Simulation summary

| crystal | space group | case | functional | result | expt. |
|---|---|---|---|---|---|
| yttrium ruthenium oxide (Y<sub>2</sub>RuO<sub>7</sub>) | P-1 | - | r²SCAN+rVV10 | energy of formation -2.36 eV/atom | - |
| uranium titanium carbide (U<sub>2</sub>TiC<sub>2</sub>) | C2/m | - | DFT (r2SCAN) | volume 13.6 Å³/atom | - |
| Mn3Pd | P-4m2 | - | DFT (r2SCAN) | largest atomic moment 3.97 μB; magnetisation 0.00 T; size of the spin polarisation at Fermi level 0.00 %; lead of parallel spins over the best other order -214 meV per magnetic atom | - |
| CSb7 | P321 | - | r²SCAN+rVV10 | net moment 0.00 μB/atom | - |
| magnesium iron oxide (MgFe<sub>3</sub>O<sub>4</sub>) | Pmn2<sub>1</sub> | - | r²SCAN+U | shear modulus 29 GPa; Young's modulus 83 GPa | - |
| aluminum molybdenum nitride (AlMo<sub>4</sub>N<sub>5</sub>) | R3m | - | DFT (r2SCAN) | energy of formation -0.66 eV/atom | - |
| YCoB<sub>2</sub>O<sub>6</sub> | P2<sub>1</sub>/c | - | r²SCAN+U | volume 8.9 Å³/atom | - |
| Li<sub>2</sub>NiMn<sub>2</sub>AlO<sub>8</sub> | C2/m | double counting: following, bands: pbesol, kelvin: 600 | PBEsol+DMFT at 600 K, paramagnetic | paramagnet's gap by DMFT 0.6 eV; paramagnet's largest lasting local moment along one axis by DMFT 2.96 μB; largest instantaneous local moment along one axis by DMFT 3.16 μB | - |
| Co-Pt compound Co<sub>7</sub>Pt | Fmm2 | - | DFT (r2SCAN) | shear modulus 93 GPa; Young's modulus 245 GPa | - |
| nickel aluminum germanide (NiAlGe) | F-43m | non-spin-polarized | DFT (r2SCAN) | density 6.02 g/cm³; cohesive energy 4.46 eV/atom; states at Fermi level 0.332 per eV per atom | - |
| manganese iron germanide (MnFeGe<sub>2</sub>) | Pmn2<sub>1</sub> | - | DFT (r2SCAN) | energy of formation -0.01 eV/atom | - |
| niobium vanadium oxide (Nb<sub>13</sub>V<sub>2</sub>O<sub>15</sub>) | P4/mmm | - | DFT (r2SCAN) | density 7.01 g/cm³; energy above competing phases 17 meV/atom; cohesive energy 6.73 eV/atom; states at Fermi level 0.38 per eV per atom | - |
| SrAu2S2 | I41/amd | - | hybrid DFT (HSE06) | computed least direct gap 2.58 eV | - |
| copper sulphate | C2/c | transition: Néel | HSE06 fit to orders | mean-field Néel temperature by the fit to orders in HSE06 28 K; Curie-Weiss temperature by the fit to orders in HSE06 -24 K; magnon bandwidth by the fit to orders in HSE06 15 meV; magnon speed by the fit to orders in HSE06 8.3 km/s | CuSO4 (Pnma): Curie-Weiss temperature = -72 K (magnetic susceptibility) |
| Tc-Mn-Os compound TcMn<sub>2</sub>Os | P4/mmm | (211) slab | DFT (r2SCAN) | work function 4.34 eV | - |
| CoBiYO₆ | P2₁/c | - | r²SCAN+U+rVV10 | volume 12.2 Å³/atom | - |
| CuMg<sub>3</sub>SbF<sub>5</sub> | Pmn2<sub>1</sub> | - | r²SCAN+rVV10 | computed band gap 0.00 eV | - |
| vanadium technetium oxide (VTcO<sub>3</sub>) | R3c | - | DFT (r2SCAN) | density 6.42 g/cm³; energy above competing phases 40 meV/atom; cohesive energy 5.95 eV/atom; states at Fermi level 0.06 per eV per atom | - |
| Cs2RuH8 | C2/c | - | DFT (r2SCAN) | mean energy to give off all its H2 0.73 eV per molecule; mass that it can give off as H2 2.15 % | - |
| lanthanum yttrium rhodium oxide (La<sub>2</sub>YRhO<sub>6</sub>) | P2<sub>1</sub> | - | DFT (r2SCAN) | energy of formation -3.05 eV/atom | - |
| titanium iron zinc carbide (TiFe<sub>2</sub>ZnC<sub>2</sub>) | P6<sub>3</sub>/mmc | double counting: fixed, bands: r2scan, kelvin: 600 | r²SCAN+DMFT at 600 K with a fixed double counting | magnetic ions' share of the states at the poorer edge of the gap by DMFT, taken as 0 if there is no gap or a wide band sets it 0.00 % | - |
| α-triphosphorus pentanitride | C2/c | non-spin-polarized | r²SCAN+rVV10 | computed band gap 4.12 eV | P3N5 (amorphous): optical gap = 5.1 eV (film, approximate value) |
| calcium chromium telluride (CaCr<sub>2</sub>Te<sub>4</sub>) | Fd-3m | - | r²SCAN+rVV10 | volume 30.5 Å³/atom | - |
| Mg<sub>3</sub>CoU<sub>2</sub>Ru<sub>3</sub>SbO<sub>20</sub> | Cmm2 | - | DFT (r2SCAN) | computed band gap 0.05 eV | - |